DFT-r2SCAN predicts that Ca-Zr codoped zincblende GaN with 8.33% and 8.33% of the cations replaced, respectively (fully relaxed Ga40Ca4Zr4N48 supercell, one special quasi-random structure) (remark: not checked against measurements) has an E − Ewz of 31.8 meV per formula unit.
HSE06 on r2SCAN+rVV10 geometries predicts that Sc-doped rocksalt AlN with 4.17% of the cation sites substituted (fully relaxed Al46Sc2N48 supercell, one special quasi-random structure) (remark: the same calculation in r2SCAN+rVV10 missed its lab check) has an E − Ewz of 269.3 meV per formula unit.
r2SCAN+rVV10 predicts that cubic rocksalt (B1) AlN doped with zirconium on 12.5% of the cation sites, charge-balanced by vacancies on 4.17% of the cation sites (fully relaxed Al40Zr6N48 supercell, one special quasi-random structure) (remark: this method missed its lab check) has an E − Ewz of 221.6 meV per formula unit.
r2SCAN+rVV10 predicts that ZnO:Be (50 cat%), layered hexagonal structure with the layers fixed flat (fully relaxed Zn24Be24O48 supercell, one special quasi-random structure) (remark: not checked against measurements) has an E − Ewz of 223.3 meV per formula unit.
DFT-r2SCAN predicts that Ca-Hf codoped zincblende GaN with 12.5% and 12.5% of the cations replaced, respectively (fully relaxed Ga36Ca6Hf6N48 supercell, one special quasi-random structure) (remark: not checked against measurements) has an E − Ewz of 36.7 meV per formula unit.
DFT-r2SCAN predicts that Al0.83Sc0.17N:Ga (50 cat%), layered hexagonal structure with the layers fixed flat (fully relaxed Ga24Al16Sc8N48 supercell, one special quasi-random structure) (remark: not checked against measurements) has an E − Ewz of 295.6 meV per formula unit.
HSE06 on r2SCAN+rVV10 geometries gives zinc blende Al0.67Sc0.33N with compensating vacancies on 2.08% of the cation sites and compensating vacancies on 2.08% of the N sites (stress-free, one quasi-random Al31Sc16N47 cell) (remark: not checked against measurements) an E − Ewz of 139.4 meV per formula unit.
r2SCAN+rVV10 gives Al0.83Sc0.17N:Ga (8.33 cat%), layered hexagonal structure with the layers fixed flat (fully relaxed Al36Sc8Ga4N48 supercell, one special quasi-random structure) (remark: not checked against measurements) an E − Ewz of 171.7 meV per formula unit.
DFT (LDA) predicts that layered hexagonal (held flat) Al0.67Sc0.33N with O on 6.25% of anion sites and compensating vacancies on 2.08% of cation sites (fully relaxed Al31Sc16N45O3 supercell, one special quasi-random structure) (remark: not checked against measurements) has an E − Ewz of 42.1 meV per formula unit.
DFT (LDA) predicts that zinc blende AlN with Lu on 41.7% of the cation sites (stress-free, one quasi-random Al28Lu20N48 cell) (remark: not checked against measurements) has an E − Ewz of 101.9 meV per formula unit.
r2SCAN+rVV10 predicts that GaN with dual cation substitution by Mg (25%) and Ti (25%) in the layered-hexagonal (h-BN-type) phase, layers held planar (fully relaxed Ga24Mg12Ti12N48 supercell, one special quasi-random structure) (remark: not checked against measurements) has an E − Ewz of 143.7 meV per formula unit.
r2SCAN+rVV10 predicts that layered hexagonal (held flat) Al0.67Sc0.33N with Ge on 6.25% of the cation sites and compensating vacancies on 2.08% of the cation sites (stress-free, one quasi-random Al28Sc16Ge3N48 cell) (remark: not checked against measurements) has an E − Ewz of 100.1 meV per formula unit.
HSE06 on r2SCAN+rVV10 geometries predicts that GaN with dual cation substitution by Zn (6.25%) and Mo (2.08%) in the layered-hexagonal (h-BN-type) phase, layers held planar (fully relaxed Ga44Zn3MoN48 supercell, one special quasi-random structure) (remark: not checked against measurements) has an E − Ewz of 429.7 meV per formula unit.
HSE06 on r2SCAN+rVV10 geometries predicts that zinc blende GaN with Nd on 8.33% of the cation sites (stress-free, one quasi-random Ga44Nd4N48 cell) (remark: not checked against measurements; sensitive to the k-mesh or electronic state) has an E − Ewz of 27.3 meV per formula unit.
DFT-PBEsol predicts that cubic NaCl-structured Al0.75Sc0.25N with anion-site O (6.25% of anion sites) compensated by cation-site vacancies (2.08% of cation sites) (fully relaxed Al35Sc12N45O3 supercell, one special quasi-random structure) (remark: the same calculation in r2SCAN+rVV10 missed its lab check) has an E − Ewz of 75.5 meV per formula unit.
r2SCAN+rVV10 predicts that layered hexagonal (held flat) AlN with Sc on 41.7% of the cation sites (stress-free, one quasi-random Al28Sc20N48 cell) (remark: not checked against measurements) has an E − Ewz of 37.2 meV per formula unit.